cubic boron monoarsenide (F-43m), phosphorus atom occupying an arsenic lattice site (P$_\text{As}$), neutral, 1e20 defects/cm³ / r2SCAN + T-matrix and Boltzmann transport (remark: this method missed its lab check) / lattice thermal conductivity at 300 K (with only the defect's mass change) 267 W/(m K) / lattice thermal conductivity at 300 K (with only the defect's force-constant change) 973 W/(m K)
Ti on a grain-boundary Sc site in L12 Al$_{3}$Sc (Σ11 symmetric tilt, plane (113), axis [1-10]), substituting on the most open Sc site, one solute atom per 1.11 nm² / DFT-r2SCAN (remark: not checked against measurements) / segregation energy from a substitutional site in bulk Al3Sc (negative if bound) 0.28 eV
hexagonal pentatitanium trisilicide (Ti$_{5}$Si$_{3}$) (P6$_{3}$/mcm), molybdenum hopping between interstitial positions / DFT-r2SCAN / magnetic moment of Mo (in the lowest state) 0.0 μB / relaxation volume (in the lowest state) 17.2 Å³ / shortest Mo-Ti distance (in the lowest state) 2.58 Å / shortest Mo-Si distance (in the lowest state) 2.79 Å
the gas-phase ion-pair formation e⁻ + Si(vinyl) → Si⁻ + C2H3⁺ + e⁻ / r2SCAN-D4//ωB97X-D3(BJ) (remark: not checked against measurements) / thermochemical threshold energy at 0 K 10.60 eV
tetragonal copper dialuminide (CuAl$_{2}$) (I4/mcm), boron at an interstitial site (B$_\text{i}$), most stable site, B next to 5 Al and 2 Cu, B taken from α-rhombohedral B / r2SCAN+rVV10 on rescaled r2SCAN geometries (remark: not checked against measurements) / solution energy (without zero-point energy) 1.11 eV
monoclinic RhBi$_{2}$, r2SCAN structure, axes b < a < c / LAK + Boltzmann transport with a constant mean free path (remark: the same calculation in r2SCAN missed its lab check; so anisotropic that a polycrystal's value can lie far from the mean) / apparent carrier density from the size of the mean Hall coefficient at 295 K 0.507 ×10²² cm⁻³ / Hall mobility at 295 K per nm of mean free path 1.84 cm²/(V s)
gas-phase dissociation SiCl2(OMe) → SiCl(OMe) + Cl / B2GP-PLYP-D3(BJ)//ωB97X-D3(BJ) (remark: not checked against measurements) / bond dissociation energy at 0 K 2.69 eV
non-crystalline InGaZnO$_{4}$ formed by cooling at 3 kelvin per picosecond, Zn atom (bonded to 4 O; 3.28 Å from the defect) at an O vacancy holding two H (charge +2; as one H on metal and a hydroxyl; the missing O was bonded to 2 In and 1 Zn; nearest metals In at 2.1 Å, Zn at 2.1 Å, In at 2.2 Å, Ga at 2.9 Å and Zn at 3.4 Å) / DFT-r2SCAN (remark: such values missed their lab check; a learned potential made the glass; the sign means little, as η is near 1) / quadrupole coupling C_Q of ⁶⁷Zn -20.8 MHz / field-gradient asymmetry η 0.99
gas-phase reaction SbH2(NEt2) → SbH2(NHEt) + C2H4 / r2SCAN-D4//PBE0-D3(BJ) (remark: not checked against measurements) / activation enthalpy at 298 K (one step) 232.6 kJ/mol
cleavage of the Si–O bond by aqueous OH⁻ in the Si(OH)$_{3}$-OSi(OH)$_{3}$ cluster model of SiO$_{2}$, 3 further explicit waters, etchant at 1 mol/L, associative path / ωB97M-V/SMD//B3LYP-D4 (remark: this method missed its lab check) / electronic energy of the reactant complex relative to the separated reactants -116.5 kJ/mol / electronic energy of the first transition state relative to the separated reactants (Si-O forms and H transfer) -71.1 kJ/mol / electronic energy of the intermediate relative to the separated reactants (adduct) -94.7 kJ/mol / electronic energy of the second transition state relative to the separated reactants (Si-O breaks) -74.5 kJ/mol / electronic energy of the product complex relative to the separated reactants -105.0 kJ/mol
adsorbate-free α-Al$_{2}$O$_{3}$(0001), ordered monolayer of the thiol C12H26S (R-SH → RS* + H*, R = dodecyl, H* on a surface anion), 2.56 molecules per nm², 1 per cell / rev-vdW-DF2 (remark: this kind of calculation missed its lab check; such tilts were far too large) / tilt of the tails from the surface normal 62 degrees
2×1-reconstructed (100) face of germanium with each row consisting of identically oriented OH–Ge–Ge–H dimers, band of the torsion of OH bonded to Ge (2 modes per cell), 1.3 nm² cell / r2SCAN+rVV10 (remark: not checked against measurements; this method's intensities are noisy on Si and Ge, and weak ones by twofold or more) / infrared intensity (per cell, field normal to the surface) 8.7 km/mol
SiI2 adsorbed on Si-terminated C49-TiSi2(021) (axes a < c < b) / optB88-vdW//rev-vdW-DF2 (remark: the same calculation in rev-vdW-DF2 missed its lab check on binding energies; an adsorbate has partly split; some starts fell apart, so it may be short-lived) / harmonic free energy of adsorption at 10 Pa (200 °C) -0.92 eV / harmonic free energy of adsorption at 10 Pa (300 °C) -0.65 eV / harmonic free energy of adsorption at 10 Pa (400 °C) -0.39 eV
a rearranged form of hydroxylated hexagonal La2O3(0001), with OH, after adsorbing 0.8 HF per nm², 1.20 nm² cell / r2SCAN+rVV10 (remark: a rebuilt layer, which a real surface needn't reach) / mean Bader charge before the modification (surface La bonded to 1 F of the added atoms) 2.13 e / mean Bader charge after the modification (surface La bonded to 1 F of the added atoms) 2.17 e / mean length of the intact back bonds to O before the modification (surface La bonded to 1 F of the added atoms) 2.479 Å / mean length of the intact back bonds to O after the modification (surface La bonded to 1 F of the added atoms) 2.510 Å
P21/c Hf$_{0.5}$Zr$_{0.5}$O$_{2}$ with 12.5% of the cations replaced by Y, charge-balanced by O vacancies at 3.12% site concentration, clamped to the polar phase's (001) plane at 0% biaxial strain, in its own lowest orientation, one quasi-random Hf14Zr14Y4O62 cell / DFT-PBEsol (remark: not checked against measurements) / shortest edge of the pseudocubic cell 5.073 Å / middle edge of the pseudocubic cell 5.245 Å / longest edge of the pseudocubic cell 5.314 Å
polar orthorhombic (space group No. 29) ZrO$_{2}$ co-substituted with Y (6.25% of cation sites) and Ti (3.12% of cation sites) plus compensating O-site vacancies (1.56% of O sites), stress-free, one quasi-random Zr29Y2TiO63 cell / r2SCAN+rVV10 / volume per cation site 34.15 Å³ / mean polar displacement of the anions from their fluorite sites 0.264 Å
initially bare InP(110), after adsorbing 4.1 Cl per nm², 1.47 nm² cell / RPBE//r2SCAN+rVV10 (remark: a rebuilt layer, which a real surface needn't reach; r2SCAN+rVV10 missed its lab check on level shifts) / shift of the vacuum level from the unmodified surface (against the potential deep in the slab) 1.30 eV
borophosphosilicate glass with three B and two P to 14 Si (modelled as Si28B6P4O75), one Kr atom, at one cell's bottleneck, in a ring of 5 Si, 2 P and 7 O atoms, centred 0.89 Å from the nearest atom of the undisturbed glass, closest contact Kr to O 2.79 Å / rev-vdW-DF2 on r2SCAN+rVV10 geometries (remark: not checked against measurements; the glass is a bond-switching model; bonds of the glass change; counted from a lower form of the glass) / barrier to permeation (highest point of the easiest path through the glass, relative to the free gas) 1.19 eV / barrier to diffusion (highest point of the easiest path through the glass, relative to the lowest site) 1.35 eV
cubic cobalt monosilicide (CoSi) (P2$_{1}$3), carbon hopping between interstitial positions / PBEsol + harmonic transition-state theory on rescaled r2SCAN geometries and vibrations (remark: not checked against measurements; most of the impurity would be trapped at vacancies, so a measured diffusivity would be lower) / log10 of the diffusivity in m²/s (100 °C) -14.4 / log10 of the diffusivity in m²/s (400 °C) -10.8 / log10 of the diffusivity in m²/s (800 °C) -9.2 / activation energy of diffusion (Arrhenius slope at 400 °C) 0.58 eV / log10 of the diffusion prefactor D0 in m²/s (400 °C) -6.4
Al-doped antipolar orthorhombic Pbca Hf$_{0.5}$Zr$_{0.5}$O$_{2}$ with 6.25% Al on the cation sites and 1.56% charge-compensating O vacancies on the O sites, clamped to the polar phase's (001) plane at -3% biaxial strain, in its own lowest orientation, one quasi-random Hf15Zr15Al2O63 cell / r2SCAN+rVV10 / effective coordination number of Al 4.9 / mean bond length of Al 1.907 Å / effective coordination number of Hf 6.8 / mean bond length of Hf 2.125 Å / effective coordination number of Zr 6.6 / mean bond length of Zr 2.133 Å
VCl⁺ formation from gas-phase VOCl (e⁻ + VOCl → VCl⁺ + O + 2e⁻) / PBE0-D3(BJ)//ωB97X-D3(BJ) (remark: not checked against measurements) / thermochemical threshold energy at 0 K 13.70 eV
orthorhombic LaNi$_{5}$P$_{3}$ (Cmcm), r2SCAN structure, axes a < c < b / r2SCAN + Boltzmann transport with a constant mean free path (remark: not checked against measurements) / transverse orbital magnetoresistance Δρ/ρ (averaged over three axes, with field times mean free path at 100 T nm) 2.3 % / transverse orbital magnetoresistance Δρ/ρ (averaged over three axes, with field times mean free path at 1000 T nm) 44 % / longitudinal orbital magnetoresistance Δρ/ρ (averaged over three axes, with field times mean free path at 100 T nm) 0.90 % / longitudinal orbital magnetoresistance Δρ/ρ (averaged over three axes, with field times mean free path at 1000 T nm) 13 %
SiO$_{2}$ on (1-100)-oriented SiC (4H polytype), C atom (bonded to 4 Si at 1.88 to 1.89 Å; 0.3 Å into the 4H-SiC from the interface) in a stack / r2SCAN ΔSCF on HSE06 geometries (remark: atoms' shifts narrowly missed their lab check; one small model of the interface) / core-level C 1s binding-energy shift (relative to the mean line inside the 4H-SiC) 0.26 eV
1-dimethylamino-2-methyl-2-propanol adsorbed on α-cristobalite SiO2(101) with 4.9 single silanols per nm², coverage 0.61 per nm², intact / r2SCAN+rVV10 (remark: this method missed its lab check) / adsorption energy (negative if bound) -1.33 eV
splitting of a free FeF$_{2}$(CO)$_{3}$ molecule into neutral FeF(CO)$_{3}$ and F fragments / ωB97M-V//ωB97X-D3(BJ) (remark: not checked against measurements; a ground state's spin is unsure) / bond dissociation energy at 0 K 4.23 eV
gaseous GeMe3(NSi2H6), name: (disilylamino)trimethylgermane / ωB97M-V without VV10//ωB97X-D3(BJ) / dipole moment 1.92 D
gaseous MoF6, name: molybdenum hexafluoride / r2SCAN-D4//ωB97X-D3(BJ) (remark: not checked against measurements) / vertical ionization energy 14.32 eV / adiabatic ionization energy 13.54 eV / vertical electron affinity 2.95 eV / adiabatic electron affinity 3.59 eV / anion vertical detachment energy 3.84 eV
ferroelectric lithium metatantalate, antimony atom occupying a lithium lattice site (Sb$_\text{Li}$) / r2SCAN with HSE06 band edges (remark: a further charge may be stable) / highest stable charge 4 e / lowest stable charge 2 e
pristine TiN(100), N atom (bonded to O, and to Ti of the surface) of intact adsorbed NO, coverage 0.86 per nm² / r2SCAN ΔSCF on r2SCAN+rVV10 geometries (remark: its lab check passed, but had no case like this) / core-level N 1s binding energy (from the Fermi level, calibrated to one measured line) 397.04 eV / core-level N 1s binding-energy shift (relative to the substrate's own line) -0.18 eV / initial-state part of the N 1s shift (relative to the substrate's own line) 0.28 eV / final-state (screening) part of the N 1s shift (relative to the substrate's own line) -0.46 eV
amorphous In-Ga-Zn oxide (In:Ga:Zn = 1:1:2), In atom (bonded to 5 O at 2.08 to 2.35 Å), defect-free, quenched sample 4 / LAK on r2SCAN geometries (remark: such values missed their lab check, which had only other elements; a learned potential made the glass) / quadrupole coupling C_Q of ¹¹⁵In -244 MHz
amorphous indium gallium oxide with an atomic In:Ga ratio of 1:1, O atom (neighbours Ga at 1.87 Å (which has 4 O), In at 2.19 Å (5 O), In at 2.26 Å (4 O), In at 2.65 Å (6 O); 3.09 Å from the defect) at an O vacancy (charge +1; the missing O was bonded to 2 In and 1 Ga; nearest metals Ga at 1.7 Å, In at 1.9 Å, In at 2.7 Å, Ga at 3.1 Å and Ga at 3.3 Å) / HSE06 on r2SCAN geometries (remark: a learned potential made the glass; this form is never the stable one in HSE06) / net s spin on the atom (in its PAW sphere) 0.008 electrons / net p spin on the atom (in its PAW sphere) 0.090 electrons
tetragonal Pd$_{5}$InAs (P4/mmm), r2SCAN structure / LAK / mean Fermi velocity 6.97 ×10⁵ m/s